{"formula": "Al3 As1 In3 P5", "sg": "Cm, no. 8", "xc": "PET-OMat-S (machine-learned potential)", "bulk modulus B [GPa]": 67}
{"formula": "As1 Bi4 Ga2 In3", "sg": "R3m, no. 160", "xc": "PBEsol", "bulk modulus B [GPa]": 41}
{"formula": "Al1 Ga1 In2 S1 Se1 Te2", "sg": "Cm, no. 8", "xc": "PET-OMat-S+D3(BJ) (machine-learned potential)", "bulk modulus B [GPa]": 25}
{"formula": "rubidium hexachlorohafnate", "sg": "P-3m1, no. 164", "xc": "PBEsol", "bulk modulus B [GPa]": 13}
{"formula": "PtO", "sg": "P42/mmc", "xc": "r2SCAN", "bulk modulus B [GPa]": 212}
{"formula": "Al5 In1 Mg2", "sg": "C222, no. 21", "xc": "HSE06", "bulk modulus B [GPa]": 63}
{"formula": "Hg2STe", "sg": "I-42d", "xc": "r2SCAN", "bulk modulus B [GPa]": 48}
{"formula": "In1 Mo1 Zr2", "sg": "P4/mmm, no. 123", "xc": "PET-OMat-S (machine-learned potential)", "bulk modulus B [GPa]": 109}
{"formula": "Co1 Ni5", "sg": "P4/mmm, no. 123", "xc": "MACE-MPA-0 (machine-learned potential)", "bulk modulus B [GPa]": 218}
{"formula": "Mn1 Na2 S4 Sn1", "sg": "I-4, no. 82", "xc": "PBEsol", "bulk modulus B [GPa]": 27}
{"formula": "Al1 Ca1 Ge2 In1", "sg": "P3m1, no. 156", "xc": "HSE06", "bulk modulus B [GPa]": 54}
{"formula": "Al5 Ba2 Ga1 Mg2", "sg": "C222, no. 21", "xc": "PBEsol", "remark": "doubtful: it relaxed to a cell whose proportions differ from the given one's by over 8%", "bulk modulus B [GPa]": 48}
{"formula": "Pt3Sn4", "sg": "C2/m", "xc": "PBEsol", "bulk modulus B [GPa]": 119}
{"formula": "C1 Si1 Ti3", "sg": "Pm-3m, no. 221", "xc": "PBEsol", "bulk modulus B [GPa]": 175}
{"formula": "Cd1 Cl4 Zn1", "sg": "P2221, no. 17", "xc": "PET-MAD-S 1.6 (machine-learned potential)", "bulk modulus B [GPa]": 9}
{"formula": "Mg1 Pt1 V6", "sg": "Pm-3, no. 200", "xc": "PBEsol", "bulk modulus B [GPa]": 187}